glassy InGaZnO₄, O vacancy (charge +1; the missing O was bonded to 1 Ga and 2 Zn; nearest metals Zn at 1.8 Å, Ga at 1.8 Å, Zn at 2.3 Å, Zn at 2.6 Å and Zn at 3.2 Å); HSE06 (remark: not checked against measurements; a learned potential made the glass; it may ionize in a larger cell); relative energy referenced to the average of the two adjacent charge states (if positive, not stable at any Fermi level): 0.73 eV